Simulation summary

Sr$_3$Ca$_4$Sn$_3$N$_2$ [Cmmm] / DFT-r2SCAN / interband ε2 (3 eV) 12 / interband ε2 (5 eV) 5.2
Mg$_3$Te$_2$Se [Cc] / r²SCAN+rVV10 / electron mass (at 8° from a) 0.21 m_e / electron mass (along b) 0.21 m_e / electron mass (at 8° from the normal to the ab plane) 0.21 m_e
CsInBr$_3$ [P$\bar{1}$] / r²SCAN+rVV10 / energy above hull 32 meV/atom / cohesive energy 2.98 eV/atom / density 3.94 g/cm³
Fe$_6$Zn$_2$Ga [C2/m] / DFT-r2SCAN / formation energy 0.02 eV per atom
BaPd$_3$S$_4$ [Pm$\bar{3}$n] / DFT-r2SCAN / shear modulus 44.0 GPa / Young's modulus 114 GPa / Poisson ratio 0.29 / density 6.02 g/cm³ / hydrostatic bulk modulus 91.6 GPa / universal anisotropy index 0.15
CH3LaO7S [P43] / DFT-HSE06 / computed least direct gap 6.50 eV / computed band gap with spin-orbit coupling 6.50 eV
La$_2$Zn$_3$ [Cmcm] / DFT-r2SCAN / shear modulus 17.8 GPa / Young's modulus 47.2 GPa / Poisson ratio 0.32 / density 6.46 g/cm³ / hydrostatic bulk modulus 42.0 GPa / universal anisotropy index 1.2
Rb2MnS2 [Ibam] / r²SCAN+rVV10 shifted to the HSE06 gap / refractive index at long wavelengths 1.96 / electronic permittivity 3.84 / refractive index at 589 nm 2.04 / birefringence at long wavelengths 0.107 / birefringence at 589 nm 0.131 / Abbe number 17
K$_2$PbGeBr$_6$ [R3] / r²SCAN+rVV10 shifted to the HSE06 gap / computed onset above band gap 0.03 eV / onset of direct absorption at 10 per μm 3.01 eV / direct absorption at 589 nm 0.00 per μm / efficiency of an ideal solar cell 0.5 μm thick by direct absorption 13.9 %
Ra$_3$SrCa$_2$Mo$_2$O$_{12}$ [P$\bar{4}$m2] / DFT-r2SCAN / electron mass (in the ab plane) 0.93 m_e / electron mass (along c) 1.0 m_e
Na$_3$SrEu$_2$Bi$_3$ [Amm2] / r²SCAN+rVV10 / mean Bader charge (Na) 0.77 e / mean Bader charge (Sr) 1.36 e / mean Bader charge (Eu) 1.23 e / mean Bader charge (Bi) -2.04 e
C$_{28}$H$_{22}$Cl$_2$N$_2$ [P$\bar{1}$] / DFT-HSE06 / computed band gap 1.92 eV
Zr$_3$FeGe$_2$ [Pnma] / DFT-r2SCAN / mean Bader basin volume (Zr) 16.1 Å³ / mean Bader basin volume (Fe) 16.1 Å³ / mean Bader basin volume (Ge) 23.5 Å³
Sc$_2$Rh$_3$Al [P4/mmm] / DFT-r2SCAN / quadrupole coupling size (Al) 3.23 MHz / highest NQR line (Al) 0.969 MHz
RbMnF$_4$·H$_2$O [C2/c] / r²SCAN+U / mean Bader charge (Rb) 0.92 e / mean Bader charge (Mn) 2.03 e / mean Bader charge (O) -1.24 e / mean Bader charge (H) 0.64 e / mean Bader charge (F) -0.75 e
Ho$_5$Ni$_2$Bi [I4/mcm] / DFT-r2SCAN / quadrupole coupling size (Bi) 17.1 MHz / highest NQR line (Bi) 2.85 MHz
YTiP$_2$ [R$\bar{3}$m] / DFT-r2SCAN / unscreened plasma energy of free electrons 3.66 eV / lowest plasmon 17.84 eV / sunlight absorbed by an opaque piece 54 % / daylight through a 10 nm film 34 % / width of hyperbolic range 0.00 eV / mean interband ε2 from 800 to 2500 nm 14
TiMoAl2 [P4/mmm] / DFT-r2SCAN / colour CIELAB (L*) 80 / colour CIELAB (a*) -1 / colour CIELAB (b*) 8 / colour CIELAB (C*) 8
FeSe$_2$ [Cmce] / r²SCAN+rVV10 / electrons per atom (filled shells, Fe 3d) 6.5 / band centre from the Fermi level (filled shells, Fe 3d) -3.00 eV / electrons per atom (filled shells, Se 4p) 4.4 / band centre from the Fermi level (filled shells, Se 4p) -3.48 eV
Ca$_4$Au [Pm$\bar{3}$m] / DFT-r2SCAN / net magnetic moment 0.03 μB per atom
Ca2InSn [P4/mmm] / DFT-r2SCAN / nearest neighbours (Ca–In) 3.36 Å / nearest neighbours (Ca–Sn) 3.36 Å
Ti$_4$C$_2$BiAs [P$\bar{6}$m2] / DFT-r2SCAN / shear modulus 82.5 GPa / Young's modulus 208 GPa / Poisson ratio 0.26 / density 7.12 g/cm³ / hydrostatic bulk modulus 145 GPa / universal anisotropy index 0.04
SrMg$_2$(AsO$_4$)$_2$ [P$\bar{1}$] / DFT-r2SCAN / shear modulus 39.4 GPa / Young's modulus 98.7 GPa / Poisson ratio 0.25 / density 4.12 g/cm³ / hydrostatic bulk modulus 56.9 GPa / universal anisotropy index 1.6
BaCuFeF$_7$ [Cc] / DFT-HSE06 / computed band gap 3.91 eV